Calculations on the α-Al$_2$O$_3$(0001)-supported In_4 cluster (bare support) (lowest-energy 2D structure, lying flat) with r2SCAN+rVV10 (remark: the flat form isn't level) yield a shortest In-In distance in the cluster of 2.98 Å, a distance to the nearest surface O atom of 2.26 Å, a net Bader charge of the cluster of 0.90 e, a m$_s$ of the cluster (Hirshfeld, net) of 0.0 μ_B and a metal–support adhesion energy of the whole cluster, with the free cluster held in its adsorbed shape (positive if bound) of 4.32 eV.